DFT results

With PBE, we obtain for Cu substituting for Ge (Cu_Ge) in GeFe₂O₄ (Fd-3m) (substituted fraction x = 1/4) a DOS near E_F (about ±0.4 eV) of 0.543 states/eV per atom, a spin polarization near the Fermi level of -65.41 %, a net magnetic moment of the simulation cell (spin only) of 34.92 μ_B and a largest on-site spin moment of 3.522 μ_B.
With PBE, we obtain for a substitutional Ge impurity (Ge_Sb) in rhombohedral Sb (R-3m) (x_Ge = 12.5%) (remark: doubtful) a DOS near E_F (about ±0.4 eV) of 0.318 states/eV per atom.
With r2SCAN, we obtain for PdCo₂Si₆ (P-3m1) a DOS near E_F (about ±0.4 eV) of 0.256 states/eV per atom.
With PBEsol, we obtain for a neutral Au-on-Li antisite (Au_Li) (next to 4 Au and 4 Li) in Li₃Au (Fm-3m) (supercell of 32 atoms) a DOS near E_F (about ±0.4 eV) of 0.325 states/eV per atom.
Calculations on Ga substituting for Co (Ga_Co) in Co₃PtSi₄ (R3) (substituted fraction x = 1/12) with PBEsol (remark: doubtful: the average over energy may be far from the value at the Fermi level itself, and can even change the other way) yield a DOS near E_F (about ±0.4 eV) of 0.380 states/eV per atom.
Calculations on NbMoSe₃Te (P3m1) with r2SCAN+rVV10 yield a DOS near E_F (about ±0.4 eV) of 0.429 states/eV per atom.
With WC, we obtain for a neutral O vacancy defect (Vac_O) in Ba₂NaOsO₆ (Fm-3m) (supercell of 30 atoms) (remark: doubtful) a DOS near E_F (about ±0.4 eV) of 0.403 states/eV per atom and a spin polarization near the Fermi level of 51.94 %.
With PBEsol, we obtain for Sn2Si3C4Ge (P3m1) a DOS near E_F (about ±0.4 eV) of 0.106 states/eV per atom.
Calculations on neutral Li in an interstitial position (Liᵢ) in 1T-TiSe₂ (-3.6% biaxial strain in the (0001) plane, 27-atom supercell) with rev-vdW-DF2 yield a DOS near E_F (about ±0.4 eV) of 0.359 states/eV per atom.
Calculations on a neutral Ge self-interstitial (Geᵢ) in GeAs (I4mm) (supercell of 32 atoms) with PBE yield a DOS near E_F (about ±0.4 eV) of 0.303 states/eV per atom.
Calculations on Cl substituting for O (Cl_O) (next to 1 Ta and 2 V) in TaVO₄ (Cmmm) (x_Cl = 12.5%) with PBEsol (remark: doubtful: the cells may differ in a second way, such as a distortion that only some of them made, so their differences needn't come from the stated change) yield a DOS near E_F (about ±0.4 eV) of 0.349 states/eV per atom, a spin polarization near the Fermi level of 26.19 %, a net magnetic moment of the simulation cell (spin only) of 0.917 μ_B and a largest on-site spin moment of 0.306 μ_B.
Calculations on HfZr₇C₂N₆ (Pm) with revTPSS yield a DOS near E_F (about ±0.4 eV) of 0.285 states/eV per atom.